Computed values

reaction Ir(CH2CHCHCH2)(Cp)* → Ir(CH2CHCCH2)(Cp)* + H* on Ir(211) precovered with 1.6 (Cp) per nm², lateral cell area: 1.82 nm² / r2SCAN+rVV10//rev-vdW-DF2 (remark: the same calculation in rev-vdW-DF2 missed its lab check on clean surfaces' barriers; the clean surface was searched harder than the layer; it binds differently on the clean surface) / ΔETS relative to the clean surface (gas-phase reference for both): 1.38 eV
α-cristobalite SiO2(101) with 4.9 single silanols per nm², O atom (in C5H5FeO3; bonded to O and C; one of 2 alike) of the adsorbed product of the step O-Fe(C5H5)* + O3 → O-Fe(C5H5O3)* (earlier: FeCp2 binds at O-H and loses Cp as CpH), coverage 0.61 per nm² / HSE06 ΔSCF on r2SCAN+rVV10 geometries (remark: not checked against measurements; the product may have lower forms; less sure, as electrons probably drifted into a level that the hole pulls down) / O 1s core-electron binding energy shift (ΔCEBE) relative to O bound to O in an isolated O3 molecule: -2.53 eV
polar orthorhombic HfO2 [Pca2_1], Si replacing Hf adjacent to Mg replacing Hf, charge -1, spin 1/2, about C1 symmetry, nucleus: Hf with 7 O at 2.03 to 2.44 Å, 2.44 Å from the atom with the most spin / PBEsol on HSE06 geometries (remark: this charge is never the stable one; the electron may be partly the host's own) / ∫(ρ↑ − ρ↓) dV over the atom's Voronoi cell: -0.003 electrons
Cu [Fm-3m], Zn-Cl pair (Zn on Cu's site and Cl on Cu's site), separated by 3.60 Å, their lattice sites by 3.57 Å, 4 host atoms adjacent to both, 108-site supercell / r2SCAN / d_min(Cl-Cu): 2.61 angstrom / displacement of Cl from the ideal lattice site: 0.01 angstrom
sapphire (Al2O3), Ga replacing Al adjacent to C replacing Al, charge 0, spin 1/2, about C1 symmetry, nucleus: O with 4 Al at 1.84 to 1.97 Å, 2.57 Å from the atom with the most spin / r2SCAN on HSE06 geometries (remark: this charge is never the stable one) / electric quadrupole interaction constant eQV_zz/h of O-17: 2.52 MHz / ∫(ρ↑ − ρ↓) dV over the atom's Voronoi cell: 0.017 electrons
wurtzite OZn [P6_3mc], interstitial B, charge state +3 / HSE06 (remark: rough, as an atom is too loosely held to be harmonic) / B–O bond-stretching force constant (closest O atom among the neighbours of B and of its original site): 24.6 eV/Å² / B–O bond-stretching force constant k (2nd–3rd closest O among the neighbours of B and of its original site): 22.6 eV/Å² / B–Zn bond-stretching force constant (closest Zn atom among the neighbours of B and of its original site): 5.4 eV/Å² / longitudinal force constant between B and the 2nd nearest of the Zn atoms neighboring it or its starting site: 4.5 eV/Å² / B–Zn stretching force constant for the 3rd nearest Zn among the neighbors of B and of its initial site: 3.6 eV/Å²
hafnon (HfO4Si), Si antisite on the Hf site adjacent to a Si antisite on the Hf site, charge +3, spin 3/2, about C1 symmetry, nucleus: Si with 4 O at 1.60 to 1.70 Å, 1.7 Å from the atom with the most spin / DD-PBE0 on HSE06 geometries (remark: the isotropic part lacks core polarization) / ²⁹Si isotropic hf coupling (Axx + Ayy + Azz)/3: 10.9 MHz / b(²⁹Si) (A∥ = a + 2b): -0.38 MHz
OH⁻-induced Si–Si cleavage of SiH(SiH3)2-SiH3 in water (cluster model for Si), associative pathway, 3 additional explicit waters, etchant concentration 1 mol/L / PBE0-D3(BJ)/SMD//B3LYP-D4 (remark: this method missed its lab check) / Gibbs free energy of activation ΔG‡ at 25 °C for the greatest climb from the reactants or any previously reached minimum: 61.0 kJ mol⁻¹ / log10 of the Eyring rate constant per bond (s⁻¹) at 25 °C and 1 M etchant: 2.1
Si [Fd-3m], Mn on Si's site at the 90° Shockley partial, Burgers vector 1/6⟨112⟩, line along ⟨110⟩, glide plane (111), core structure: glide set, with the double-period reconstruction, one defect per 15.4 Å of line / dielectric-dependent r2SCAN hybrid on r2SCAN geometries (remark: the same calculation in r2SCAN missed its lab check) / segregation energy from the bulk (charge state 0) to the dislocation core (charge state -1), Fermi level at mid-gap, sign chosen so that positive means attraction: 1.15 eV
gaseous ScCl3(thf), name: trichloro(tetrahydrofuran)scandium / binary-encounter-Bethe (BEB) theory on Hartree-Fock orbitals with an ωB97M-V threshold (remark: not checked against measurements) / Maxwellian-averaged ionization rate coefficient at an electron temperature of 2 eV: 3.3e-16 m³/s / Maxwellian-averaged ionization rate coefficient at an electron temperature of 3 eV: 3.4e-15 m³/s / Maxwellian-averaged ionization rate coefficient at an electron temperature of 5 eV: 2.6e-14 m³/s / Maxwellian-averaged ionization rate coefficient at an electron temperature of 10 eV: 1.5e-13 m³/s
the gas-phase dissociative ionization e⁻ + MoO2H(iPr-amd) → MoO2(iPr-amd) + H⁺ + 2 e⁻, iPr-amd: N,N'-diisopropylacetamidinato / B2GP-PLYP-D3(BJ)//ωB97X-D3(BJ) (remark: not checked against measurements) / thermochemical reaction threshold ΔE(0 K): 16.08 eV
AlAs [F-43m], uniaxial tension along [100] superimposed on a constant hydrostatic pressure of 4 GPa, other stress components relaxed, stress and strain relative to the hydrostatic state / r2SCAN / ε_trans (⊥ load, ⊥ [010]) at ε_axial = +1%: -0.3 % / ε_trans (⊥ load, ⊥ [010]) at ε_axial = +2.5%: -0.9 % / ε_trans (⊥ load, ⊥ [010]) at ε_axial = +5%: -1.7 % / ε_trans (⊥ load, ⊥ [010]) at ε_axial = +7.5%: -2.4 % / ε_trans (⊥ load, ⊥ [010]) at ε_axial = +10%: -3.1 % / ε_trans (⊥ load, ⊥ [010]) at ε_axial = +12.5%: -3.6 %
amorphous Si2N2O with 1.7 NH2, 3.4 OH and 3.4 NH per nm², etch step (*N)(*O)2Si(NH2) + HF(g) → (*N)(*O)2SiF + NH3(g) (HF replacing NH2, with a neighbouring group of the surface as the proton's relay), at the Si that starts bonded to O at 1.63, O at 1.64, N at 1.71 and N at 1.72 Å, whose 1.71 Å bond breaks, 1.18 nm² cell / HSE06-D3(BJ)//r2SCAN+rVV10 (remark: not checked against measurements; its edge-sharing tetrahedra may be unusually reactive; one patch of a glass that a learned potential made; one site of one small amorphous model; the surface is metastable, as it has a lower form) / E_rxn (non-interacting products minus non-interacting reactants): -0.82 eV / energy of the adsorbed products relative to the separated reactants: -1.19 eV / desorption energy E_des of the volatile product: 0.38 eV
TaN [Fm-3m], free-standing 0.59 nm diameter [110] nanowire, 8 atoms per repeat, as Ta4N4 / RPBE on rescaled r2SCAN geometries (remark: not checked against measurements) / per-atom excess energy E_exc vs. bulk (0 K): 0.724 eV per atom / excess energy per unit nominal surface area at 0 K: 1.58 J m-2
bare InP(110), band of the rock of CH3 bonded to N (the lower in wavenumber of 2 such; 3 modes per cell) at the reacting site after the step SiMe3(NMe2) → SiMe3* + NMe2*, 1.5 nm² cell / rev-vdW-DF2 (remark: not checked against measurements; the product may have lower forms) / per-cell infrared absorption intensity for light polarized normal to the surface: 0.4 km/mol
MgCp2 adsorbed on bare TiN(111), ending in Ti, associative (non-dissociative) adsorption at 1.08 nm⁻² / rev-vdW-DF2 (remark: partly dissociated, with a bond stretched by over 18%; at best metastable, as a reacted form is lower in r2SCAN+rVV10) / shortest bond from adsorbate Mg to surface Ti: 2.71 angstrom